the aqueous equilibrium [In(H2O)6]³⁺ + C5H8NO2⁻ ⇌ [In(C5H8NO2)(H2O)4]²⁺ + 2 H2O (ligand, in any protonation state: L-prolinate) was studied in LC-ωPBE-D3(BJ)/SMD//B3LYP-D4 with no outer waters (remark: the same calculation in ωB97M-V/SMD missed its lab check; the method's mean absolute error on like measurements is 10.4 log units), where its binding constant expressed as log10 K at 25 °C equals 20.5.